Simulation summary

We ran r²SCAN+rVV10 on rocksalt-structured AlN with 12.5% of its cation sites taken by In and 12.5% by Gd (stress-free, one quasi-random Al36In6Gd6N48 cell) and found that its effective coordination number of N is 5.1 and its mean bond length of N is 2.081 Å. We ran r²SCAN+rVV10 on Ca-Zr co-doped h-BN-like AlN (16.7% Ca, 16.7% Zr of cation sites), constrained to be planar (clamped to the wurtzite phase's (0001) plane at +3% biaxial strain, one quasi-random Al32Ca8Zr8N48 cell) and found that its effective coordination number of N is 3.7 and its mean bond length of N is 1.975 Å. We ran r²SCAN+rVV10 on rocksalt-structured GaN with 12.5% of its cation sites taken by Li and 25% by Zr (stress-free, one quasi-random Ga30Zr12Li6N48 cell) and found that its effective coordination number of N is 4.8 and its mean bond length of N is 2.103 Å. We ran r²SCAN+rVV10 on Ca-Ti co-doped h-BN-like AlN (8.33% Ca, 8.33% Ti of cation sites), constrained to be planar (clamped to the wurtzite phase's (0001) plane at 0% biaxial strain, one quasi-random Al40Ca4Ti4N48 cell) and found that its effective coordination number of N is 3.4 and its mean bond length of N is 1.852 Å. When zinc blende AlN with Be on 4.17% of the cation sites and Ti on 4.17% of the cation sites (stress-free, one quasi-random Al44Be2Ti2N48 cell) is calculated with r²SCAN+rVV10, the effective coordination number of N is 4.0 and the mean bond length of N is 1.888 Å. When cubic zinc-blende AlN with 8.33% of the cations substituted by Ga and 8.33% by La (stress-free, one quasi-random Al40Ga4La4N48 cell) is calculated with r²SCAN+rVV10, the effective coordination number of N is 3.7 and the mean bond length of N is 1.912 Å. When cubic zinc-blende GaN with 16.7% of the cations substituted by Li and 16.7% by Ta (stress-free, one quasi-random Ga32Li8Ta8N48 cell) is calculated with r²SCAN+rVV10, the effective coordination number of N is 3.8 and the mean bond length of N is 1.959 Å. We ran r²SCAN+rVV10 on Li-Si co-doped h-BN-like GaN (8.33% Li, 16.7% Si of cation sites), constrained to be planar (stress-free, one quasi-random Ga36Si8Li4N48 cell) and found that its effective coordination number of N is 3.6 and its mean bond length of N is 1.912 Å. When zinc blende AlN with Li on 2.08% of the cation sites and Ti on 4.17% of the cation sites (stress-free, one quasi-random Al45Ti2LiN48 cell) is calculated with r²SCAN+rVV10, the effective coordination number of N is 4.0 and the mean bond length of N is 1.893 Å.